With r2SCAN, we obtain for V_B in h-BN (net spin 1 μB at charge -2 and 0 μB at charge -3, in a metastable form at charge -2) (remark: an unsure charge correction; one vibration describes it poorly; such values missed their lab check) a Huang-Rhys parameter for charge state -2, from the relaxed geometry of charge state -3 of 36, a ħω_eff, charge state q = -2, along the -2/-3 configuration coordinate of 30 meV, a Huang-Rhys parameter for charge state -3, from the relaxed geometry of charge state -2 of 6.6, a ħω_eff, charge state q = -3, along the -2/-3 configuration coordinate of 67 meV and a photoluminescence linewidth at 0 K for recombination of a valence-band hole with the defect in charge state -3 of 0.36 eV. Calculations on the K_i-C_O complex in alpha-quartz SiO2 (net spin 0 μB at charge +3 and 1 μB at charge +2) with HISS (remark: it has rearranged away from the named sites; the same atoms are lower as another defect; the pair isn't bound at some charges; an unsure charge correction; one vibration describes it poorly; such values missed their lab check) yield a Huang-Rhys parameter for charge state +3, from the relaxed geometry of charge state +2 of 100, a ħω_eff, charge state q = +3, along the +3/+2 configuration coordinate of 18 meV, a Huang-Rhys parameter for charge state +2, from the relaxed geometry of charge state +3 of 65, a ħω_eff, charge state q = +2, along the +3/+2 configuration coordinate of 33 meV and an emission linewidth at 0 K for electron capture by the +3 charge state of 0.55 eV.